Calculated properties

## La4Ta2O11 (P-1, No. 2)
r2SCAN results
density: 7.354 g/cc
mean distance to the closest neighbouring atom: 2.105 Å
cell length a: 6.548 Å
b-axis lattice constant: 7.836 Å
c-axis length: 10.15 Å
mean distance between the La site and its first-shell neighbors: 2.415 Å

## HfWS2Se2 (P-3m1, No. 164)
r²SCAN+rVV10 results
remark: without LO-TO splitting
highest-frequency Γ mode without LO–TO splitting: 348 cm⁻¹